Simulation summary

TiSiO4 (P-3m1, trigonal) by DFT-PBEsol → hole eff. mass (directional harmonic avg.) 1.119 m_0
HgCdS2 (P-4m2, tetragonal) by DFT-r2SCAN → hole eff. mass (directional harmonic avg.) 0.192 m_0
LuScO2Cl2 (P4mm) by PBE+D3(BJ) → hole eff. mass (directional harmonic avg.) 0.972 m_0
MoWO6 (P4mm, tetragonal) by rSCAN (remark: doubtful) → hole eff. mass (directional harmonic avg.) 1.608 m_0
AlInCdSe4, two-dimensional (2D) nanosheet, on the lattice of CdInAlS4 by PBE+D3(BJ) → hole eff. mass (directional harmonic avg.) 0.445 m_0
CdNaBO3 (C2/c, monoclinic), on the lattice of NaMgBO3 by DFT-PBEsol → hole eff. mass (directional harmonic avg.) 1.305 m_0
TiZrO4 (P-4m2, tetragonal), at 10 GPa by DFT-r2SCAN (remark: doubtful) → hole eff. mass (directional harmonic avg.) 1.176 m_0
AlScO3 (R32, rhombohedral) by DFT-PBE (remark: doubtful) → hole eff. mass (directional harmonic avg.) 1.787 m_0
TaLi2SbO6 (P4/m, tetragonal) by MS2 → hole eff. mass (directional harmonic avg.) 1.559 m_0
CSi3O8 (C2, monoclinic) by MS2 → hole eff. mass (directional harmonic avg.) 2.215 m_0
MgSnO2 (P21/m, monoclinic), -1.5% biaxial strain in the (001) plane, other dimensions held by DFT-PBEsol → hole eff. mass (directional harmonic avg.) 1.171 m_0, strain energy E_s 2.349 meV atom⁻¹, mean biaxial stress (tension positive) -1.349 GPa
Zr2HfSiO8 (P-4m2, tetragonal), on the lattice of HfZr2TiO8 by DFT-PBE (remark: doubtful) → hole eff. mass (directional harmonic avg.) 2.132 m_0